Pb2GaTlKCs [Pmm2, No. 25], 1/1 superlattice by r2SCAN → average bond length from Tl to its 4 closest atoms 3.077 angstrom